Within PET-OMat-S+D3(BJ) (machine-learned potential), ordered Ga0.5Al0.5Sb (P3m1) (+0.5% uniaxial strain along [1-100]) is found to have an energy relative to the unstrained cell of 0.178 meV/atom and a uniaxial stress, positive in tension of 0.383 GPa.
Within MACE-MPA-0 (machine-learned potential), Ba2 Cu1 O6 Te1 (I4/mmm) (+3% biaxial strain in the (110) plane) is found to have an energy relative to the unstrained cell of 9.883 meV/atom and a mean in-plane stress, positive in tension of 3.468 GPa.
ordered WS1.5Te0.5 (Imm2) (+2.4% biaxial strain in the (010) plane) was studied in PBE+D3(BJ), where its energy relative to the unstrained cell equals 16.60 meV/atom and its mean in-plane stress, positive in tension equals 5.569 GPa.
Within rev-vdW-DF2, Ge2 Sc2 Te5 (P-3m1) (-1.6% biaxial strain in the (10-10) plane) is found to have an energy relative to the unstrained cell of 3.696 meV/atom and a mean in-plane stress, positive in tension of -1.303 GPa.
Within PET-OMAD-S+D3(BJ) (machine-learned potential), Be1 O2 Zn1 (P3m1) (-1% uniaxial strain along [1-100]) is found to have an energy relative to the unstrained cell of 0.492 meV/atom and a uniaxial stress, positive in tension of -1.759 GPa.
Within LDA, ordered In0.6Ga0.4As (R3m) (-0.8% biaxial strain in the (11-20) plane) is found to have an energy relative to the unstrained cell of 1.265 meV/atom and a mean in-plane stress, positive in tension of -1.016 GPa.
Within PET-OMAD-S+D3(BJ) (machine-learned potential), scheelite HfGeO4 (+3% biaxial strain in the (001) plane, other dimensions held) is found to have an energy relative to the unstrained cell of 32.35 meV/atom and a mean in-plane stress, positive in tension of 16.08 GPa.
Within MACE-MPA-0 (machine-learned potential), a nanosheet of O1 Pb1 (+1.5% biaxial strain in its plane) is found to have an energy relative to the unstrained cell of 2.665 meV/atom and a mean in-plane stress, positive in tension of 0.632 N/m.
F4 H3 K1 (R-3c) (+3% uniaxial strain along [1-100]) was studied in PET-MAD-S 1.6 (machine-learned potential) (remark: doubtful: it relaxed to a cell whose proportions differ from the given one's by over 8%), where its energy relative to the unstrained cell equals 1.235 meV/atom and its uniaxial stress, positive in tension equals 1.167 GPa.
Within PET-OMAD-S (machine-learned potential), ordered Sn0.5Ge0.25Si0.25 (P-4m2) (+1% uniaxial strain along [110], other dimensions held) is found to have an energy relative to the unstrained cell of 0.674 meV/atom and a uniaxial stress, positive in tension of 0.788 GPa.
Within PBEsol, Cd1 Te1 (-1.5% biaxial strain in the (001) plane) (remark: doubtful: the run may have ended in a false, metastable or unconverged electronic or spin state) is found to have an energy relative to the unstrained cell of 3.360 meV/atom.
Within PBE, Ni2Cu3 (C2/m) (+2% biaxial strain in the (001) plane, other dimensions held) is found to have an energy relative to the unstrained cell of 9.401 meV/atom and a mean in-plane stress, positive in tension of 6.658 GPa.
Within SevenNet-0 (machine-learned potential), Ge2 Mg1 O6 Zn1 (R3) (-0.8% uniaxial strain along [0001]) is found to have an energy relative to the unstrained cell of 0.448 meV/atom and a uniaxial stress, positive in tension of -1.749 GPa.
ordered CdSe0.6Te0.4 (Imm2) (+1.12% shear strain between [100] and [001]) was studied in PET-OMat-S+D3(BJ) (machine-learned potential), where its energy relative to the unstrained cell equals 0.259 meV/atom and its shear stress equals 0.231 GPa.
Within PBEsol, Sr3SnTi2O9 (Cmmm) (+2.4% biaxial strain in the (001) plane, other dimensions held) is found to have an energy relative to the unstrained cell of 16.77 meV/atom and a mean in-plane stress, positive in tension of 8.851 GPa.
Mn2 Nb2 Sc1 Ta1 (Imm2) (-3% biaxial strain in the (001) plane) was studied in SevenNet-0 (machine-learned potential), where its energy relative to the unstrained cell equals 11.58 meV/atom and its mean in-plane stress, positive in tension equals -3.617 GPa.